Task: estimate the DFT (r2SCAN) result for kyawthuite (bismuth antimonate).
Answer: K0 123 GPa

Task: estimate the r2SCAN+rVV10 result for KHgIBr₂ (space group P2₁/m, No. 11).
Answer: EFG Vzz (K) 0.45 ×10²¹ V/m², asymmetry parameter η of the K EFG tensor 0.85, K quadrupolar coupling magnitude 0.662 MHz, highest NQR transition frequency for K 0.369 MHz, EFG Vzz (I) 61.4 ×10²¹ V/m² and asymmetry parameter η of the I EFG tensor 0.11